{"compound": "Si substituting for Sc at the Σ5 (310)[001] symmetric tilt grain boundary in L12 Al3Sc", "system": "substituting for Sc 1.3 Å from the boundary plane, one solute atom per 1.06 nm²", "method": "r2SCAN", "remark": "not checked against measurements", "solute segregation energy, referenced to a substitutional site in bulk Al3Sc (negative values favour segregation) [eV]": -1.41}